First-principles data

PBEsol gives Ag1 Pt4 Zn3 (I4/mmm, #139) (remark: without LO-TO splitting) a highest zone-center phonon of 221 cm-1.